{"formula": "CsMnFeCl6", "sg": "P312", "xc": "r2SCAN + SOC", "magneto-crystalline anisotropy energy density K_MCA [MJ/m³]": 0.041, "magnetocrystalline anisotropy (MCA) [meV per magnetic atom]": 0.035}